DFT results

[DFT-HSE06] AgVF6 (space group C2/m), neutral H interstitial, 32-atom cell: calculated gap between the highest occupied and lowest unoccupied levels = 1.164 eV, net spin magnetisation per cell = 1 μB, maximum spin magnetic moment on a single atom = 0.930 μB
[DFT-HSE06] CsH2PdRb (space group Cmcm): G_VRH = 6.05 GPa, VRH Young's modulus = 15.85 GPa, alloy formation enthalpy from the I4/mmm parent compounds Cs2PdH2 and Rb2PdH2 = 5.325 meV/atom, polycrystalline Poisson's ratio ν (Hill average) = 0.309, polycrystalline longitudinal elastic wave velocity vl = 2.293 km s⁻¹, vt (polycrystal) = 1.206 km s⁻¹
[BEEF-vdW] LaPdGaAl2, (100) film, about 9 Å thick ({100} on the underlying tetragonal axes), with Tl for the outermost Al: work function φ = 4.17 eV
[DFT-PBEsol] HfMgPdZr (space group P4mm), (110)-oriented surface, 13.8 Å film: surface energy per unit area = 1.69 J/m^2
[DFT-r2SCAN] HfO8Ti2V (space group Cm), N atom occupying an O lattice site (site 2 of 8), 1 in 32: net spin magnetisation per cell = 3 μB, maximum spin magnetic moment on a single atom = 0.776 μB
[MS1] GaTi6Zn (space group P4/mmm): average DOS within approximately ±0.4 eV of the Fermi level = 1.069 states/eV per atom
[DFT-PBEsol] Cu7In6 (space group R-3m): average DOS within approximately ±0.4 eV of the Fermi level = 0.302 states/eV per atom
[r2SCAN+D3(BJ)] HfSnTe4 (space group P3m1): lattice parameter a = 4.040 angstrom, lattice constant c = 13.67 angstrom